With HSE, we obtain for Hf_i in Si (charge +2, spin 1, about C3v symmetry, nucleus: Si with 4 Si at 2.35 to 2.52 Å and 1 Hf at 2.78 Å, 2.78 Å from the atom with the most spin, mean of 3 alike) (remark: the ground state is unsure; the isotropic part lacks core polarization) a ²⁹Si HFC A_xx (principal value of smallest magnitude) of -0.80 MHz, an intermediate-magnitude principal value of the ²⁹Si hyperfine tensor of 5.69 MHz and a silicon-29 hyperfine interaction along the principal axis of strongest coupling of 6.41 MHz.